Calculated properties

C on Si's site near the interface of nitrided SiO2 on 4H-SiC(11-20), 2.3 Å into the 4H-SiC from interface 2, at a site bonded to 3 C + 1 N / HISS (remark: one site in one model; shallow levels aren't counted) / stable charge state in the p-type limit (EF at the top of the 4H-SiC valence band) 0.00 e / stable charge state at the CBM of 4H-SiC -1 e